According to r²SCAN, orthorhombic CaCu$_{3}$Zn$_{2}$ (No. 65) has a maximum zone-center phonon frequency without the nonanalytic correction of 242 cm^-1, a wavenumber of the softest optical phonon of 106 cm^-1 and a Ca vibrational wavenumber (in phase with its own images) of 171.6 cm^-1.